Calculated properties

beta-Si3N4, substitutional yttrium impurity at the silicon site (Y_Si)
functional: DD-RSH-CAM
remark: this method missed its lab check on levels
no-phonon line energy for electron trapping by the defect in charge state 0: 5.57 eV
lattice relaxation energy for electron capture by the 0 charge state: 2.35 eV
free-to-bound emission peak (radiative electron capture, initial q = 0): 3.22 eV
full width at half maximum of the emission band at 300 K for electron capture at charge 0: 0.98 eV

gaseous Mg(SH)2, name: bis(sulfanyl)magnesium
functional: ωB97M-V//ωB97X-D3(BJ)
Mg 3s contribution to the orbital occupied by the extra electron at the optimized anion geometry: 56 %
S 3p contribution to the orbital occupied by the extra electron at the optimized anion geometry: 15 %
portion of the geometry-optimised anion's extra-electron orbital falling outside the shells occupied in the free atoms: 26 %
excess-electron orbital RMS radius (optimised anion): 2.5 Å

gas-phase diatomic SeS dissociating to Se + S
functional: ωB97M-V//ωB97X-D3(BJ)
remark: not checked against measurements
bond dissociation energy (BDE) at 0 K: 3.75 eV

gaseous IrO(OH)⁻, doublet, anion of: hydroxooxoiridium
functional: PBE0-D3(BJ)//ωB97X-D3(BJ)
electronic energy difference E(quartet) − E(doublet): 0.56 eV

gaseous NbO(OMe), name: methoxooxoniobium
functional: PBE0-D3(BJ)//ωB97X-D3(BJ)
remark: the singlet is spin-contaminated, so the true gap is probably about twice this
singlet–triplet splitting ΔEST (singlet minus triplet, no ZPE): 0.21 eV

gas-phase dissociation AlH2(iBu)⁻ → AlH(iBu)⁻ + H
functional: ωB97M-V//ωB97X-D3(BJ)
remark: not checked against measurements
energy change on dissociation at 0 K: 2.69 eV

bare HfN(100), recoil ejection of N from the surface, kick along the outward normal to the N atom, which has 5 N-Hf bonds to the surface and is outermost, 0.82 nm² cell at 0 K
functional: r2SCAN meta-GGA
remark: not checked against measurements
unrelaxed binding energy of N (cost of removal as a neutral atom, all atoms fixed): 8.50 eV

baddeleyite-type HfO2, interstitial molybdenum (Mo_i), charge -3, spin 1/2, about C1 symmetry, nucleus: Hf with 7 O at 2.06 to 2.34 Å and 1 Mo at 2.73 Å, 2.73 Å from the atom with the most spin
functional: HSE06 hybrid DFT
remark: hardly checked against measurements for such a metal; this charge is never the stable one; the orbital term is left out, and may be large; the isotropic part lacks core polarization
A_iso(¹⁷⁷Hf): 35.9 MHz
b(¹⁷⁷Hf) in A∥ = a + 2b: 2.85 MHz

reactant complex (RC) of the protolysis BCl3(g) + HCOOH(g) → BCl2OCHO(g) + HCl(g), spin multiplicity 1
functional: r2SCAN-D4//ωB97X-D3(BJ)
remark: not checked against measurements
H(298 K) − ΣH(free reactants, 298 K): -41.9 kJ mol⁻¹

bare W(110), reaction Mo(CO)6 → Mo(CO)5* + CO* at a full inhibitor layer of bis(dimethylamino)dimethylsilane (bound by SiMe2(NMe2)2 → SiC4H12N* + C2H6N*; 1.3 per nm²), 1.48 nm² cell
functional: rev-vdW-DF2//r2SCAN+rVV10
remark: not checked against measurements; other bonds change too; the inhibitors move aside, over an unknown barrier
ΔEr for forming the adsorbed products from the non-interacting reactants: -1.92 eV

the (22-43)[1-100] symmetric tilt grain boundary in hcp Os
functional: LAK + Landauer transport
remark: the same calculation in r2SCAN missed its lab check
area-normalized resistance: 0.892 fΩ m²
mean probability of electron backscattering at the interface: 53.4 %
ballistic Landauer conductance per unit area: 0.5985 ×10¹⁵ S/m²

Ba-alloyed SrTiO3 perovskite with 1 Ba on the Sr sublattice per 4 formula units, (110) film clamped to the lattice of SrRuO3, space group Pm
functional: r2SCAN+rVV10
remark: not checked against measurements; functionals give different space groups; for one orientation of the dopants
calculated band gap Eg: 2.4 eV

amorphous In-Ga oxide (In:Ga = 3:1), O atom (bonded to 3 In and 1 Ga at 2.00 to 2.22 Å), defect-free, quenched sample 4
functional: HSE06 on r2SCAN geometries
remark: such values missed their lab check; a learned potential made the glass
¹⁷O quadrupole coupling C_Q (eQV_zz/h): 3.11 MHz

ZrSiO4 glass, reaction Zr-O + H2O → Zr-OH + H-O of one molecule with one Zr-O bond, initial state with the molecule next to one typical site: 2.12 Å bond, target Zr with 7 O neighbors, leaving O with 3 Zr neighbors, angles to the bond 109° and 132°
functional: r2SCAN+rVV10
remark: a learned potential made the glass; other bonds change too
Zr(attacked)–O(leaving) distance: 2.09 Å
Zr–O_mol distance at the attacked Zr: 4.67 Å
distance d(O–H) between the molecule's O and the H being transferred: 0.98 Å
O···H distance (leaving atom to transferred atom): 3.00 Å

ZrO2:Ti (Pca2₁, Ti on 6.25% of cation sites), (111) film, biaxial strain ε = +2%, one quasi-random cation arrangement in a Zr30Ti2O64 cell
functional: r2SCAN meta-GGA
remark: not checked against measurements
mean static k value at fixed strain: 31.7
static relative permittivity εr along the film normal at constant strain: 31.5
average high-frequency dielectric constant ε∞: 5.09
low-frequency dielectric constant along [100], the long axis, at constant strain: 23.0
κ along b (static, fixed strain): 34.6
static dielectric constant parallel to the polarization axis c at constant strain: 37.5

cubic Si [Fd-3m], Fe interstitial at the perfect screw dislocation, Burgers vector 1/2⟨110⟩, line along ⟨110⟩, core structure: glide set, reconstructed with a double period, one defect per 15.4 Å of line
functional: HSE06 on r2SCAN geometries
remark: the same calculation in r2SCAN missed its lab check
defect–dislocation binding energy at EF = EV + 0.22 eV, positive for attraction: 0.11 eV
defect–dislocation binding energy at EF = EV + 0.95 eV, positive for attraction: 0.44 eV

pristine Mo(110), Cl atom (bonded to Mo) of intact adsorbed MoCl5, θ = 0.89 nm⁻²
functional: r2SCAN+rVV10
remark: may be in another magnetic state; at best metastable, as a reacted form is lower
bond length d(Cl-Mo): 2.39 Å
height relative to the topmost heavy atom of the surface before adsorption: 4.6 Å

GaAs, substitutional nitrogen impurity at the arsenic site (N_As), defect conc. 1E20/cm³, charge 0
functional: r2SCAN + T-matrix and Boltzmann transport
remark: this method missed its lab check
average phonon-defect scattering rate at 0.5 THz due to force-constant changes only: 0.0015 ns⁻¹
average phonon-defect scattering rate at 1 THz due to force-constant changes only: 0.071 ns⁻¹
average phonon-defect scattering rate at 1.5 THz due to force-constant changes only: 1.1 ns⁻¹
average phonon-defect scattering rate at 2 THz due to force-constant changes only: 9.4 ns⁻¹
average phonon-defect scattering rate at 3 THz due to force-constant changes only: 67 ns⁻¹
average phonon-defect scattering rate at 4 THz due to force-constant changes only: 5.5 ns⁻¹

adsorbed Ni adatom on a free-standing pentagonal PdSe2 sheet one layer thick
functional: dielectric-dependent range-separated hybrid r2SCAN
favored charge state with the Fermi energy at the gap centre: 0.00 e
maximum stable charge state: 0.00 e
lowest thermodynamically stable charge state: -1 e

rutile SnO2 [P42/mnm], complex of a tin-site vacancy and interstitial hydrogen (V_Sn–H_i), charge -2, spin 1/2, about C1 symmetry, nucleus: O with 3 Sn at 2.07 to 2.08 Å, 2.65 Å from the atom with the most spin
functional: HSE06 hybrid DFT
isotropic ¹⁷O HFCC: -11.4 MHz
electron–nuclear dipolar coupling constant T for ¹⁷O (A∥ = A_iso + 2T): -10.9 MHz
¹⁷O quadrupolar coupling constant CQ: 5.88 MHz
η_EFG: 0.10
net unpaired spin inside the atomic Voronoi polyhedron: 0.058 electrons
l = 0 projected spin population in the atom's PAW sphere: 0.002 electrons

reaction cyclo[CH2CH2CH2CH2CH]* → cyclo[CH2CH2CH2CHCH]* + H* on Si-terminated HfSi(210) (axes b < c < a)
functional: optB88-vdW//rev-vdW-DF2
remark: the same calculation in rev-vdW-DF2 missed its lab check
Ea from the adsorbed reactant: 0.34 eV

bixbyite In2O3 [Ia-3], Sn on In's site, S6-symmetric In site, charge +1, no free-carrier scattering, 1e20 defects/cm³
functional: r2SCAN + T-matrix and Boltzmann transport
remark: this method missed its lab check on dopants that give free carriers
average defect scattering rate of 0.5 THz phonons from mass contrast alone: 1.8e-05 ns⁻¹
average defect scattering rate of 1 THz phonons from mass contrast alone: 0.00030 ns⁻¹
average defect scattering rate of 1.5 THz phonons from mass contrast alone: 0.0017 ns⁻¹
average defect scattering rate of 2 THz phonons from mass contrast alone: 0.0068 ns⁻¹
average defect scattering rate of 3 THz phonons from mass contrast alone: 0.12 ns⁻¹
average defect scattering rate of 4 THz phonons from mass contrast alone: 0.11 ns⁻¹

Ga2O3 in the amorphous phase, Ga atom (bonded to 5 O at 1.86 to 1.98 Å), defect-free, melt-quenched sample 3
functional: r2SCAN meta-GGA
remark: such values missed their lab check; a learned potential made the glass
⁷¹Ga quadrupolar coupling constant C_Q: 9.9 MHz
quadrupolar asymmetry: 0.84

Ru(0001), with a quarter layer of O in hcp hollows (2×2), surface Ru atom (bonded to O and 9 Ru, and to C of the adsorbate; 1.1 Å below the adsorbate-free surface's top heavy atom; one of 2 alike) beside reacted AlHMe2 (split into CH4Al (on O and Ru) and CH3 (on Ru)), coverage 0.99 per nm²
functional: r2SCAN on r2SCAN+rVV10 geometries
remark: other products may be lower
Bader atomic charge q(Ru) in the electronic ground state: 0.33 e
atoms-in-molecules (AIM) charge on Ru with the core vacancy present and its charge counted: 0.01 e